{"formula": "AlBN2", "sg": "R3m", "case": "neutral vacant nitrogen site (next to 1 Al and 3 B), 28-atom supercell, elemental reference states", "xc": "PBEsol", "E_f [eV]": 4.64}
{"formula": "ScInN2", "sg": "P4/mmm", "case": "(110) surface, 9.1 Å film", "xc": "HSE06", "calculated lowest direct band-gap energy E_dir [eV]": 1.596}